ordered Sn0.5Ge0.5Si4Pb (No. 8); GGA-PBEsol; formation energy referenced to the Cm phases of Sn3GeSi8 and Pb3GeSi8 2.132 meV per atom